Computed values

According to r2SCAN, SiW (space group Pm-3m) has a magnetic moment per atom of 0.00 Bohr magnetons per atom.
According to PBEsol, Ti4MnAl3 (space group P4/mmm) has a heat of formation of -0.30 eV/atom.